Calculated properties

As4O4SeTe (C2/m) by DFT (PBE) → computed smallest direct gap 0.445 eV